Calculated properties

hydroxylated anatase TiO2 (001) facet with 4.7 singly coordinated OH groups per nm², surface Ti atom (bonded to 5 O, and to N of the adsorbate; 1.6 Å below the adsorbate-free surface's top heavy atom) beside intact adsorbed aniline, θ = 0.78 nm⁻² / r2SCAN on r2SCAN+rVV10 geometries (remark: the real surface's full reconstruction is left out; less sure, as electrons probably drifted into a level that the hole pulls down) / Bader charge of Ti with the core hole (hole charge included) 2.08 e
cubic yttria [Ia-3], fluorine substituting for oxygen next to fluorine substituting for oxygen (F_O–F_O), charge +1, spin 1/2, about C1 symmetry, nucleus: Y with 5 O at 2.21 to 2.35 Å and 1 F at 2.49 Å, 4.07 Å from the atom with the most spin, mean of 2 alike / PBEsol on HSE06 geometries (remark: hardly checked against measurements for such a metal; this charge is never the stable one; the orbital term is left out, and may be large; the isotropic part lacks core polarization) / A_iso(⁸⁹Y) -32.4 MHz / anisotropic ⁸⁹Y hyperfine parameter b (A∥ = a + 2b) -2.88 MHz
wurtzite AlN [P63mc], B on Al's site next to Be on Al's site, in its lowest form at each charge / DD-r2SCAN (remark: not checked against measurements) / (0/−1) charge transition level above the VBM 2.03 eV / shift per unit pressure of the (0/-1) defect level measured from the valence band edge, ET − EV -15 meV/GPa / rate of change with pressure of EC − ET for the (0/-1) level 59 meV/GPa
amorphous ternary oxide containing gallium and zinc in a mole ratio of 5 to 1, Ga atom (with a share of the trapped electrons; neighbours O at 1.86, 1.89 and 1.90 Å; nearest metal Ga at 2.35 Å; 1.77 Å from the defect) at an O vacancy holding one H (charge -1; as H on metal; the missing O was bonded to 3 Ga; nearest metals Ga at 1.8 Å, Ga at 1.8 Å, Ga at 1.9 Å, Zn at 3.6 Å and Ga at 3.6 Å) / HSE06 on r2SCAN geometries (remark: such values missed their lab check; a learned potential made the glass; metals trap two of the electrons; the sign means little, as η is near 1) / C_Q (e²qQ/h) of ⁷¹Ga -26.0 MHz / electric field gradient asymmetry parameter 0.92
pristine iridium (111) substrate, C atom (in C4H10AlO; bonded to 3 H and C; one of 2 alike) of the adsorbed product of the step AlMe2(OiPr) → AlMe(OiPr)* + Me*, θ = 0.98 nm⁻² / RPBE ΔSCF on r2SCAN+rVV10 geometries (remark: not checked against measurements; the product may have lower forms) / core-level C 1s binding-energy shift (relative to C bonded to 3 H and C in gaseous AlMe2(OiPr), after adding the adsorbate-free surface's work function) -0.66 eV
amorphous ternary oxide containing indium and zinc in a mole ratio of 2 to 1, O atom (bonded to 4 In; 2.59 Å from the defect) at an O vacancy with one H 4.4 Å away (charge -1; as H on metal; the missing O was bonded to 2 In and 2 Zn; the metals nearest to the vacant site are In at 1.8 Å, In at 2.0 Å, Zn at 2.2 Å, Zn at 3.2 Å and In at 3.5 Å) / DFT-r2SCAN (remark: such values missed their lab check; a learned potential made the glass; the structure isn't a minimum in HSE06; it may ionize in a larger cell; metals trap two of the electrons, and in HSE06 such forms are almost never as stable as charge +1) / oxygen-17 quadrupolar coupling C_Q -1.31 MHz / electric field gradient asymmetry parameter 0.75
gas-phase dissociation CoMe(CO)3 → Co(CO)3 + CH3 / CCSD(T)//ωB97X-D3(BJ) (remark: not checked against measurements; some of this molecule's thresholds have a large triples correction; a ground state's spin is unsure; spin-contaminated) / BDE at 0 K 2.14 eV
gas-phase electron–HfCl4(AsH3) collision process yielding the HfCl3(AsH3)⁺ fragment ion, a neutral Cl atom and 2 free electrons / CCSD(T)//ωB97X-D3(BJ) (remark: not checked against measurements) / thermochemical threshold Eth(0 K) 11.21 eV
Ti substituting for Ni at the coincidence interface of NiAl(110) with bcc Ta(110), Γ = 1/0.70 atoms/nm², 2:3 interface supercell, twisted by 0°, Ta lattice strained 0.1% and 0.1% / DFT-r2SCAN (remark: this method missed its lab check; an idealized interface, with no sites tried inside the Ta; the conductor would break within itself first) / Rice-Wang embrittlement energy per solute atom, signed negative for embrittlers and positive for cohesion enhancers, solute ending up on the NiAl fracture surface -0.06 eV / solute-induced change in the work of separation per unit area, with the solute left on the NiAl fracture surface -0.01 J m⁻²
antimonselite (antimony triselenide), nitrogen substituting for selenium (N_Se), Wyckoff position 4c, coordinated by 3 Sb at an average distance of 2.87 Å / DD-RSH-CAM (remark: this method missed its lab check) / (+1/−1) charge transition level above the VBM 0.37 eV / (+1/−1) charge transition level below the CBM 1.00 eV
amorphous ternary oxide containing indium and zinc in a mole ratio of 1 to 2, O atom (neighbours Zn at 1.95 Å (which has 4 O), Zn at 2.03 Å (4 O), Zn at 2.06 Å (4 O), In at 2.18 Å (6 O)), defect-free quenched configuration #6, spectral broadening 1 eV, measured ZnO peak used as the energy calibration standard / r2SCAN with a full core hole (remark: not checked against measurements; a learned potential made the glass) / cross section at the 1st of 3 maxima in the O K-edge NEXAFS spectrum 1.20 Mb / X-ray absorption cross-section σ at the 2nd of 3 O K-edge peaks 0.86 Mb / O K-edge absorption cross section at the 3rd of 3 peaks 0.37 Mb
ferroelectric orthorhombic (Pca2_1) Hf0.5Zr0.5O2(111) sandwiched between short-circuited Ir(111) electrodes, 6 cation planes thick, ordered alloy, fcc Ir strained to fit the film, abrupt single-domain model, polarization counted from cubic fluorite, with 1/2 O removed for each outermost cation at its top interface, polarized toward the top interface / LDA on r2SCAN+rVV10 geometries (remark: the same calculation in HSE06 missed its lab check) / EC − EF at the interface that the polarisation points away from 1.72 eV / φBn at the interface where P points from the film into the electrode 1.63 eV / Φp (P pointing away from the interface) 2.23 eV / hole Schottky barrier height with polarization pointing toward the interface 2.32 eV
amorphous ternary oxide containing indium and gallium in a mole ratio of 3 to 1, In atom (neighbours O at 2.05, 2.15, 2.21, 2.25 and 2.32 Å; H at 1.94 Å; nearest metal In at 3.01 Å; 1.94 Å from the defect) at an O vacancy holding one H (charge +1; as H on metal; the missing O was bonded to 4 In; nearest metals In at 2.2 Å, In at 2.4 Å, In at 2.6 Å, In at 2.7 Å and Ga at 2.9 Å) / LAK on r2SCAN geometries (remark: such values missed their lab check, which had only other elements; a learned potential made the glass) / ¹¹⁵In quadrupolar coupling constant C_Q -223 MHz / electric field gradient asymmetry parameter 0.49
gas-phase reaction between AlH(CH3)2 and SiHCl yielding the insertion product AlH(SiHClCH3)(CH3) / PW6B95-D3(BJ)//ωB97X-D3(BJ) (remark: an atom bridges the metal and another atom in the product) / ΔHr(T = 298 K) -194.7 kJ/mol
Ga-As bond oxidation in an aqueous medium with Br2 as the oxidizing agent (GaAs represented by a Ga(OH)2(H2O)-AsH2 cluster), 3 more waters included explicitly, 1 mol dm⁻³ etchant, oxidation proceeds stepwise / PBE0-D3(BJ)/SMD//B3LYP-D4 (remark: this method missed its lab check; the change with temperature is unreliable; rough, as its top isn't a saddle; the metal has fewer neighbors than in many solids, so may react far more easily than its film; the metal may hold too few waters; ωB97M-V's barriers on metals are below measured ones) / base-10 logarithm of the per-bond Eyring rate in s⁻¹ at 80 °C and an etchant concentration of 1 mol L⁻¹ 9.4
monoclinic HfO2 [P21/c], Si on Hf's site next to Ta on Hf's site, in its lowest form at each charge / DFT-HSE06 (remark: not checked against measurements) / relaxation volume in charge state +1 with the Fermi level at the valence band maximum -5.1 Å^3 / defect relaxation volume in charge state +1 at EF = E_CBM -5.0 Å^3 / dE_f/dε_∥ ((001) biaxial strain, tension positive, charge state +1, EF = E_VBM) 160 meV/% / dE_f/dε (uniaxial stress ∥ [100], tensile ε > 0, q = +1, EF = E_VBM) 31 meV/%